Simulation summary

[r²SCAN] GdNbO4 (C2/c): hole conductivity effective mass (directional harmonic mean) = 1.664 m0, largest on-site spin moment = 6.880 Bohr magnetons
[r2SCAN+D3(BJ)] monoclinic gallium telluride, two-dimensional structure, 1L: hole conductivity effective mass (directional harmonic mean) = 0.345 m0
[BLYP+D3(BJ)] Ca4SbTe2Br (Cccm, #66): hole conductivity effective mass (directional harmonic mean) = 0.343 m0
[mTASK] YInSe3 (R3m, #160): hole conductivity effective mass (directional harmonic mean) = 1.024 m0
[r²SCAN] MgAl2S2Se2 (P1, #1) (remark: doubtful): hole conductivity effective mass (directional harmonic mean) = 1.605 m0
[r²SCAN] LaCuO3 (P21/c, #14): hole conductivity effective mass (directional harmonic mean) = 2.743 m0
[r²SCAN] In3Ga3P2As4 (C222, #21): hole conductivity effective mass (directional harmonic mean) = 0.111 m0
[rVV10] Hf2S3Se (Pm), sheet, 3 layers (remark: doubtful: two programs disagree under rVV10): hole conductivity effective mass (directional harmonic mean) = 0.229 m0
[r2SCAN+D3(BJ)] Na2LiSc6Nb3N12 (Fmm2, #42): hole conductivity effective mass (directional harmonic mean) = 1.465 m0, maximum phonon frequency at Γ (simulation cell) = 781.5 1/cm, mixing energy relative to LiSc2NbN4 and NaSc2NbN4 in the Fmm2 structure = 0.056 meV atom⁻¹
[LMBJ] Al7GaN4P4 (P1, #1) (remark: doubtful): hole conductivity effective mass (directional harmonic mean) = 0.535 m0
[GGA-PBEsol] InAl3P2SbAs (Cm): hole conductivity effective mass (directional harmonic mean) = 0.224 m0, GH = 35.50 GPa, E_VRH = 90.75 GPa, maximum phonon frequency at Γ (simulation cell) = 417.1 1/cm, mixing energy relative to InAl3P2As2 and InAl3P2Sb2 in the Cm structure = -1.174 meV atom⁻¹, VRH Poisson's ratio = 0.278
[SCAN+rVV10] Co4Se4BrCl3 (P1) (remark: doubtful): hole conductivity effective mass (directional harmonic mean) = 2.000 m0
[r2SCAN+D3(BJ)] SnS2 (R-3m), sheet, 1 layer: hole conductivity effective mass (directional harmonic mean) = 0.465 m0
[optB88-vdW] LiH2N (C2/c, #15), two-dimensional structure, 3L: hole conductivity effective mass (directional harmonic mean) = 1.028 m0
[LDA] InAl2Ga2Sb5 (Imm2, #44): hole conductivity effective mass (directional harmonic mean) = 0.086 m0, mixing energy relative to InAl4Sb5 and InGa4Sb5 in the Imm2 structure = 2.852 meV atom⁻¹
[rev-vdW-DF2] Sn8TeS7 (Cm): hole conductivity effective mass (directional harmonic mean) = 1.023 m0, mixing energy relative to SnS and SnTe in the Pnma structure = 24.45 meV atom⁻¹